Simulation summary

Within r2SCAN+rVV10, NaHg4SbSe3 [P-43m] is found to have a volume per atom of 29.0 A^3/atom.

Within r2SCAN+U+rVV10, V2OCl4 [Pmmn] is found to have a volume per atom of 22.2 A^3/atom.

SiTe₃ [P2₁/c] was studied in r2SCAN+rVV10, where its volume per atom equals 37.0 A^3/atom.

Mn₄OsIr₂Ga [I4̄m2] was studied in r2SCAN, where its volume per atom equals 13.9 A^3/atom.

Ti2O3(SO4) [C2/c] was studied in r2SCAN+rVV10, where its volume per atom equals 10.9 A^3/atom.

SrY3HfN5 [P2/m] was studied in r2SCAN, where its volume per atom equals 14.5 A^3/atom.

Within r2SCAN+rVV10, Zn₃O₂Te [Cmc2₁] is found to have a volume per atom of 15.7 A^3/atom.

Within r2SCAN, Ca₃Ru [P3̄m1] is found to have a volume per atom of 35.8 A^3/atom.

SrCa₄Si₂ [Pnma] was studied in r2SCAN, where its volume per atom equals 31.4 A^3/atom.

Within r2SCAN, CsVF3 [P63/mmc] is found to have a volume per atom of 18.1 A^3/atom.

Sn29Si31Bi10 [P3] (no spin) was studied in r2SCAN, where its volume per atom equals 29.2 A^3/atom.

Within r2SCAN, TiWN₃ [Cmcm] is found to have a volume per atom of 11.1 A^3/atom.